First-principles data

Within r2SCAN meta-GGA, a near-interface V_N in a pseudomorphic Al0.5Ga0.5N/GaN(0001) heterostructure (6.0-Å depth in Al0.5Ga0.5N relative to interface 1, where Al0.5Ga0.5N meets the (0001) Ga-face of GaN, 2 bonds to Al and 2 to Ga) (remark: one site in one model; the same calculation in HSE06 missed its lab check) is found to have an effective correlation energy U (charge +2) of -0.12 eV, an effective correlation energy U (charge +1) of 2.64 eV and an effective correlation energy U (charge 0) of 0.40 eV.
Within HSE06 at r2SCAN's lattice, C on N's site next to Ti on Al's site in wurtzite AlN (P63mc) (charge 0, C3v symmetry) is found to have a bond length C-Ti (at the defect) of 1.893 Å.
A complex of antisite Ga on the As sublattice and an As vacancy in zincblende AsGa (F-43m) (charge +2, spin 1/2, about Cs symmetry, nucleus: Ga with 1 Ga at 2.35 Å and 2 As at 2.43 to 2.44 Å, 2.35 Å from the atom with the most spin) was studied in PBEsol on HSE06 geometries (remark: probably depends on the cell's size; the isotropic part lacks core polarization), where its isotropic ⁶⁹Ga hyperfine coupling a equals -43.7 MHz and its axial ⁶⁹Ga hyperfine coupling b (A∥ = a + 2b) equals -1.15 MHz.
The ligand transfer O* + CF4 → O-CF3* + F*, which hands F to a top In atom (originally bonded to 5 O) on bare bixbyite In2O3(111) (1.78 nm² cell) was studied in r2SCAN+rVV10, where its zero-point correction to the activation barrier (from the adsorbed state) equals -0.04 eV, its zero-point correction to the transition-state energy (relative to the separated reactants) equals -0.03 eV and its zero-point correction to the adsorption energy before reaction equals 0.01 eV.
Within r2SCAN+rVV10, a gain peak (mostly the Si-H stretch of SiH bonded to four Mo) in the infrared difference spectrum (after less before, reacting groups only, field normal to the surface, 20 cm-1 line width) of the step SiH3* → SiH2* + H* (earlier: SiH4 dissociates at its bond to H) on bare (110)-oriented Mo (cell area 1.1 nm²) (remark: not checked against measurements; the product may have lower forms) is found to have an infrared intensity gained (per cell, as that of one line of the same height) of 29 km/mol.
An O atom (bonded to 1 Ga and 2 Zn; to 1 Ga and 3 Zn without the defect; 3.93 Å from the defect) at interstitial H (charge -1; as a hydroxyl; nearest metals Ga at 2.4 Å, Ga at 2.5 Å, Zn at 2.8 Å, Ga at 2.8 Å and Zn at 3.3 Å) in amorphous gallium zinc oxide with an atomic Ga:Zn ratio of 1:2 was studied in HSE06 on r2SCAN geometries (remark: such values missed their lab check; a learned potential made the glass; it may ionize in a larger cell; metals trap two of the electrons, and in HSE06 such forms are almost never as stable as charge +1; includes a lasting rearrangement of the glass), where its quadrupole coupling C_Q of ¹⁷O equals 4.72 MHz.
the reaction AlI3* → AlI2* + I* on Al-terminated Al3Ta(110) precovered with 3.6 N(CH3)2 per nm² (1.4 nm² cell) was studied in RPBE//rev-vdW-DF2 (remark: the layer rearranges into a higher form than its reference, and a lower one may exist; it may split as it lands; no saddle, and the path may rise further; the reactant is unbound in this method, so this means little), where its energy of the proposed path's top above the adsorbed reactant equals 0.95 eV.
An O atom (in C3H9O5Si; bonded to O and C) of the adsorbed product of the step O-SiMe(OMe)2* + O3 → O-Si(OMe)2(OOOMe)* (earlier: SiMe(OMe)3 binds at O-H and loses OMe as MeOH) on low-cristobalite SiO2 (101) facet terminated by single silanols at 4.9/nm² (at a coverage of 0.61/nm²) was studied in HSE06 ΔSCF on r2SCAN+rVV10 geometries (remark: its lab check passed, but had no case like this; the product may have lower forms; less sure, as electrons probably drifted into a level that the hole pulls down), where its core-level O 1s binding energy (from the vacuum level of the adsorbate-free surface, calibrated to one measured line) equals 540.08 eV and its core-level O 1s binding-energy shift (relative to the substrate's own line) equals 2.13 eV.